Crystal & Symmetry & System & Theory & Remark & Result \\
\hline
BaMgIrAl2 intermetallic & P4/mmm & - & r2SCAN meta-GGA & - & V/N 23.7 Å³/atom \\
Ga2AtBr & C2/m & - & r2SCAN shifted to the HSE06 gap + SOC & - & calculated excess of the optical onset over the energy gap 0.28 eV; direct absorption onset at α = 10 μm⁻¹ 1.40 eV; 589 nm absorption coefficient due to k-conserving transitions 14 per μm; ideal solar cell efficiency for a 0.5 μm thick absorber with direct absorption only 19.2 % \\
CuAgAuZn3 intermetallic & P21/m & - & r2SCAN meta-GGA & - & minimum copper–zinc bond distance d_min 2.53 Å; minimum Zn–Zn interatomic distance 2.61 Å; minimum gold–zinc bond distance d_min 2.69 Å; minimum silver–zinc bond distance d_min 2.70 Å \\
Zr3Ir4 intermetallic & R-3 & - & r2SCAN meta-GGA & - & Bader partial charge averaged over Zr sites 1.78 e; Bader partial charge averaged over Ir sites -1.33 e \\
Cs2KTiF6 (cesium potassium titanium fluoride) & Immm & - & r2SCAN + SOC & - & spin magnetization 0.06 T \\
Y4Ga3 & R-3 & - & r2SCAN meta-GGA & - & mean atoms-in-molecules (AIM) basin volume for Y 18.2 Å^3; mean atoms-in-molecules (AIM) basin volume for Ga 32.2 Å^3 \\
Mg2ZnBi2 intermetallic & Ibam & - & r2SCAN+rVV10 & metallic, and in good metals electrons carry most of the heat & B/G ratio 2.50; longitudinal wave velocity 3.12 km s⁻¹; transverse sound velocity 1.59 km s⁻¹; Debye velocity 1.79 km s⁻¹; Debye characteristic temperature 182 K; κL,min 0.41 W/m-K \\
CuNi2Br6 (copper nickel bromide) & P-1 & - & r2SCAN+U+rVV10 & - & m* of holes at 2° from the normal to (100) 0.70 m_e; effective mass of holes at 18° to the ac-plane normal 5.1 m_e; hole mass 10° off the c-axis 7.2 m_e \\
BaY2F8 & C2/m & - & r2SCAN meta-GGA & - & Ba-site Vzz 3.70 ×10²¹ V/m²; electric field gradient asymmetry η at the barium nucleus 0.36; absolute value of the nuclear quadrupole coupling constant of barium 21.1 MHz; max. NQR freq. (Ba) 10.8 MHz; Y-site Vzz 4.03 ×10²¹ V/m²; electric field gradient asymmetry η at the yttrium nucleus 0.09 \\
Sc5Ni4Ga intermetallic & P4/mmm & - & r2SCAN meta-GGA & - & Bader partial charge averaged over Sc sites 1.47 e; Bader partial charge averaged over Ni sites -1.51 e; Bader partial charge averaged over Ga sites -1.32 e \\
Rb3La2NdTe6 (rubidium lanthanum neodymium telluride) & C2/m & - & HSE06 hybrid DFT & 4f levels left out & calculated minimum direct energy gap 2.55 eV \\
Y3Mg2AgAu3 & Amm2 & - & r2SCAN meta-GGA & - & K0 83 GPa \\
HfNiP (hafnium nickel phosphide) & P-6m2 & - & r2SCAN meta-GGA & - & average interband dielectric loss factor ε″ over the 800–2500 nm band 9.9 \\
LaRhBi intermetallic & P-62m & - & r2SCAN meta-GGA & - & V/N 24.4 Å³/atom \\
MgZrAu2 & Fm-3m & - & r2SCAN meta-GGA & - & imaginary dielectric function ε2 (interband only) at 3 eV 8.6; imaginary dielectric function ε2 (interband only) at 5 eV 8.0 \\
Cs2KSbBr6 & P21/c & 121Sb Mössbauer spectrum & r2SCAN+rVV10 & - & δIS (Sb, rel. to InSb) -9.91 mm/s; Sb Mössbauer quadrupole coupling constant e²qQ 0.35 mm/s; Sb-site Vzz -0.80 ×10²¹ V/m²; electric field gradient asymmetry η at the antimony nucleus 0.50 \\